(101) face of α-cristobalite (SiO₂) bearing 4.9 single silanols (≡Si–OH) per square nanometre, reaction O-Ge(OEt)3* + Se(SiMe3)2 → O-Ge(OEt)2(Se(SiMe3))* + SiMe3(OEt) (ligand swap with a co-reactant; following O-H* + Ge(OEt)4 → O-Ge(OEt)3* + EtOH; the grafted Ge is bonded to one O of the surface), 1.63 nm² cell | r2SCAN+rVV10 (remark: charges from the smooth valence density) | Bader charge of the reacting Ge atom at the transition state 2.23 e | Bader charge of the reacting O atom at the transition state -1.30 e | Bader charge of the reacting Se atom at the transition state -0.94 e | Bader charge of the reacting Si atom at the transition state 2.72 e